Calculations on non-polar orthorhombic (Pbcn) HfO2 with La on 6.25% of the cation sites and Ta on 6.25% of the cation sites (stress-free, one quasi-random Hf28La2Ta2O64 cell) with r2SCAN+rVV10 yield a volume per cation site of 36.62 Å³.
With r2SCAN+rVV10, we obtain for polar orthorhombic (Pca21) ZrO2 with Gd on 6.25% of the cation sites and compensating vacancies on 1.56% of the O sites (clamped to the polar phase's (111) plane at 0% biaxial strain, in its own lowest orientation, one quasi-random Zr30Gd2O63 cell) a volume per cation site of 34.46 Å³ and a mean in-plane stress (positive if tensile) of 0.6 GPa.
Calculations on Ti-alloyed polar Pca2₁ ZrO2 with Ti on 12.5% of cation sites (cell and ions relaxed to zero stress, single Zr28Ti4O64 SQS cell) with r2SCAN+rVV10 yield a volume per cation site of 33.35 Å³ and a mean polar displacement of the anions from their fluorite sites of 0.268 Å.
Calculations on the polar Pca2₁ phase of Hf0.5Zr0.5O2 with 6.25 cat.% La and compensating vacancies on 1.56% of O sites (on a (001) polar-phase template at +2% epitaxial strain, in its own energetically favored orientation, one Hf15Zr15La2O63 quasirandom configuration) with r2SCAN+rVV10 yield a volume per cation site of 34.87 Å³ and a mean in-plane stress (positive if tensile) of 5.3 GPa.
Calculations on antipolar orthorhombic (Pbca) Hf0.5Zr0.5O2 with Ge on 6.25% of the cation sites (clamped to the polar phase's (001) plane at +1% biaxial strain, in its own lowest orientation, one quasi-random Hf15Zr15Ge2O64 cell) with r2SCAN+rVV10 yield a volume per cation site of 33.43 Å³ and a mean in-plane stress (positive if tensile) of 5.4 GPa.
Calculations on tetragonal (P42/nmc) ZrO2 with La on 12.5% of the cation sites and compensating vacancies on 3.12% of the O sites, with the dopants filling adjacent cation planes in turn, normal to the polar phase's a axis (Zr28La4O62 supercell, zero stress) with r2SCAN+rVV10 (remark: the tetragonal cell is distorted, and is tetragonal only on average) yield a volume per cation site of 34.94 Å³.
With r2SCAN+rVV10, we obtain for the polar o-phase of HfO2 (Pca2_1) with Si substituting 6.25% of the cations and 3.12% of the O sites left vacant without charge compensation (zero external stress, one special quasi-random Hf30Si2O62 cell, domain-wall-free switching with interchange of the spacer and polar layers) a volume per cation site (at the transition state) of 32.70 Å³ and a calculated band gap (at the transition state) of 1.88 eV.
Calculations on polar orthorhombic (Pca21) Hf0.5Zr0.5O2 with Sc on 6.25% of the cation sites and compensating vacancies on 1.56% of the O sites ((001) film at -1% biaxial strain, one quasi-random Hf15Zr15Sc2O63 cell, uniform polarization reversal through the tetragonal structure) with r2SCAN+rVV10 yield a volume per cation site (at the transition state) of 33.03 Å³ and a calculated band gap (at the transition state) of 4.36 eV.
With r2SCAN+rVV10, we obtain for antipolar o-HfO2 (Pbca) with 3.12% Mg cation substitution compensated by 1.56% vacancies on the O sublattice (on a (111) polar-phase template at -3% epitaxial strain, in its own energetically favored orientation, one Hf31MgO63 quasirandom configuration) a volume per cation site of 31.88 Å³ and a mean in-plane stress (positive if tensile) of -12.2 GPa.
With r2SCAN+rVV10, we obtain for Pca21-phase Hf0.5Zr0.5O2 doped with 6.25% Y and 6.25% Sc (cation-site basis) and containing 3.12% compensating O vacancies (O-site basis) (zero stress, one Hf14Zr14Y2Sc2O62 SQS supercell, best unconstrained minimum-energy path found for switching 32 f.u.) (remark: the polar phase is strongly distorted) a volume per cation site (at the transition state) of 33.80 Å³ and a calculated band gap (at the transition state) of 4.13 eV.
With r2SCAN+rVV10, we obtain for the polar Pca2₁ phase of HfO2 with 3.12 cat.% Ca and compensating vacancies on 1.56% of O sites ((111) thin film, in-plane biaxial strain -3%, one Hf31CaO63 quasirandom supercell, homogeneous ferroelectric switching with the path passing through the tetragonal polymorph) (remark: the tetragonal structure is no minimum here, so the path may pass by others) a volume per cation site (at the transition state) of 32.76 Å³ and a calculated band gap (at the transition state) of 4.20 eV.
With r2SCAN+rVV10, we obtain for polar o-ZrO2 co-doped on the cation sublattice with Gd (12.5%) and Nb (12.5%) (zero stress, one Zr24Gd4Nb4O64 SQS supercell, best unconstrained minimum-energy path found for switching 32 f.u.) (remark: the saddle is unconfirmed; 4f levels left out) a volume per cation site (at the transition state) of 34.76 Å³ and a calculated band gap (at the transition state) of 3.74 eV.
Calculations on Ga-doped tetragonal (P42/nmc) Hf0.5Zr0.5O2 with Ga on 12.5% of cation sites and compensating vacancies on 3.12% of O sites (on a (001) polar-phase template at -2% epitaxial strain, in its own energetically favored orientation, one Hf14Zr14Ga4O62 quasirandom configuration) with r2SCAN+rVV10 (remark: the tetragonal cell is distorted, and is tetragonal only on average) yield a volume per cation site of 32.34 Å³ and a mean in-plane stress (positive if tensile) of -5.6 GPa.
Calculations on Ce-alloyed polar Pca2₁ HfO2 with Ce on 18.8% of cation sites (zero stress, one Hf26Ce6O64 SQS supercell, best unconstrained minimum-energy path found for switching 32 f.u.) with r2SCAN+rVV10 (remark: the saddle is unconfirmed) yield a volume per cation site (at the transition state) of 34.51 Å³ and a calculated band gap (at the transition state) of 2.20 eV.
With r2SCAN+rVV10, we obtain for tetragonal (P42/nmc) HfO2 with V on 12.5% of the cation sites and compensating vacancies on 3.12% of the cation sites (stress-free, one quasi-random Hf27V4O64 cell) (remark: the tetragonal cell is distorted, and is tetragonal only on average) a volume per cation site of 33.09 Å³.
Calculations on Y-substituted m-phase Hf0.5Zr0.5O2 (P21/c) with an Y cation fraction of 12.5% and a compensating O-vacancy fraction of 3.12% (on a (001) polar-phase template at 0% epitaxial strain, in its own energetically favored orientation, one Hf14Zr14Y4O62 quasirandom configuration) with r2SCAN+rVV10 yield a volume per cation site of 35.06 Å³ and a mean in-plane stress (positive if tensile) of -1.3 GPa.
With r2SCAN+rVV10, we obtain for polar o-ZrO2 co-doped on the cation sublattice with Gd (3.12%) and Ta (3.12%) (0 GPa, one Zr30GdTaO64 quasirandom supercell, spatially uniform +P to −P switching, tetragonal pathway) (remark: 4f levels left out) a volume per cation site (at the transition state) of 34.12 Å³ and a calculated band gap (at the transition state) of 4.36 eV.
Calculations on layered hexagonal (held flat) Al0.67Sc0.33N with La on 8.33% of the cation sites (clamped to the wurtzite phase's (0001) plane at -1% biaxial strain, one quasi-random Al28Sc16La4N48 cell) with r2SCAN+rVV10 yield a volume per cation site of 22.23 Å³, a c/a ratio of 1.434 and a mean in-plane stress (positive if tensile) of -25.4 GPa.
Calculations on the polar Pca2₁ phase of HfO2 with 3.12 cat.% Sr and compensating vacancies on 1.56% of O sites ((001)-oriented film at +3% biaxial strain, single Hf31SrO63 special quasirandom structure) with r2SCAN+rVV10 yield a volume per cation site of 34.85 Å³, a mean polar displacement of the anions from their fluorite sites of 0.234 Å and a mean in-plane stress (positive if tensile) of 10.9 GPa.
Calculations on GaN:Y (33.3 cat%), layered hexagonal structure with the layers fixed flat (wz (0001) in-plane lattice, ε_∥ = -1%, 1 SQS, Ga32Y16N48) with r2SCAN+rVV10 yield a volume per cation site of 26.18 Å³, a c/a ratio of 1.589 and a mean in-plane stress (positive if tensile) of -14.2 GPa.
With r2SCAN+rVV10, we obtain for wurtzite GaN with Dy on 16.7% of the cation sites (stress-free, one quasi-random Ga40Dy8N48 cell, lowest unconstrained path found for polarization reversal in 48 formula units) (remark: 4f levels left out) a volume per cation site (at the transition state) of 25.00 Å³, a c/a ratio (at the transition state) of 1.604 and a calculated band gap (at the transition state) of 2.02 eV.
With r2SCAN+rVV10, we obtain for polar orthorhombic (Pca21) Hf0.5Zr0.5O2 with Ca on 3.12% of the cation sites and compensating vacancies on 1.56% of the O sites ((001) film at +1% biaxial strain, one quasi-random Zr16Hf15CaO63 cell, uniform polarization reversal with oxygen crossing the cation planes, through Pbcm) a volume per cation site (at the transition state) of 33.20 Å³ and a calculated band gap (at the transition state) of 3.65 eV.
With r2SCAN+rVV10, we obtain for wurtzite AlN alloyed with Y at 16.7% of the cation sites (biaxially strained (-2%) (0001) film, single Al40Y8N48 SQS, coherent polarization reversal through the layered hexagonal phase) a volume per cation site (at the transition state) of 21.15 Å³, a c/a ratio (at the transition state) of 1.549 and a calculated band gap (at the transition state) of 3.02 eV.
Calculations on wurtzite Al0.75Sc0.25N with zirconium substituted on 6.25% of cation sites and a compensating cation-vacancy concentration of 2.08% of cation sites ((0001)-oriented film at -1% biaxial strain, single Al32Sc12Zr3N48 special quasirandom structure) with r2SCAN+rVV10 yield a volume per cation site of 22.72 Å³, a c/a ratio of 1.538, a mean internal parameter u of 0.3985 and a mean in-plane stress (positive if tensile) of -3.2 GPa.
Calculations on zinc blende Al0.67Sc0.33N with Gd on 2.08% of the cation sites (stress-free, one quasi-random Al31Sc16GdN48 cell) with r2SCAN+rVV10 yield a volume per cation site of 23.55 Å³.
With r2SCAN+rVV10, we obtain for wurtzite ZnO alloyed with Mg at 16.7% of the cation sites (biaxially strained (+2%) (0001) film, single Zn40Mg8O48 SQS, coherent polarization reversal through the layered hexagonal phase) a volume per cation site (at the transition state) of 21.74 Å³, a c/a ratio (at the transition state) of 1.402 and a calculated band gap (at the transition state) of 1.92 eV.
Calculations on t-phase (P42/nmc) ZrO2 with La and Ce dopants on 6.25% and 3.12% of the cation sites and compensating vacancies on 1.56% of the O sublattice (cell and ions relaxed to zero stress, single Zr29La2CeO63 SQS cell) with r2SCAN+rVV10 yield a volume per cation site of 34.41 Å³.
Calculations on wurtzite ZnO alloyed with Mg at 8.33% of the cation sites (zero stress, single Zn44Mg4O48 SQS, homogeneous polarization switching via the nonpolar h-BN-like phase) with r2SCAN+rVV10 yield a volume per cation site (at the transition state) of 22.36 Å³, a c/a ratio (at the transition state) of 1.294 and a calculated band gap (at the transition state) of 1.54 eV.
With r2SCAN+rVV10, we obtain for Pca21-phase ZrO2 doped with 3.12% Y and 3.12% Sc (cation-site basis) and containing 1.56% compensating O vacancies (O-site basis) (cell and ions relaxed to zero stress, single Zr30YScO63 SQS cell) a volume per cation site of 34.10 Å³ and a mean polar displacement of the anions from their fluorite sites of 0.271 Å.
Calculations on GaN with dual cation substitution by Mg (25%) and Ta (12.5%) in the layered-hexagonal (h-BN-type) phase, layers held planar (cell and ions relaxed to zero stress, single Ga30Mg12Ta6N48 SQS cell) with r2SCAN+rVV10 yield a volume per cation site of 22.79 Å³ and a c/a ratio of 1.313.
Calculations on layered hexagonal (held flat) Al0.67Sc0.33N with Ti on 12.5% of the cation sites and compensating vacancies on 4.17% of the cation sites (stress-free, one quasi-random Al24Sc16Ti6N48 cell) with r2SCAN+rVV10 yield a volume per cation site of 22.30 Å³ and a c/a ratio of 1.236.
With r2SCAN+rVV10, we obtain for wurtzite AlN co-doped with Mg (8.33% of cation sites) and Si (8.33% of cation sites) ((0001)-oriented film at +2% biaxial strain, single Al40Mg4Si4N48 special quasirandom structure) a volume per cation site of 21.43 Å³, a c/a ratio of 1.551, a mean internal parameter u of 0.3874 and a mean in-plane stress (positive if tensile) of 8.5 GPa.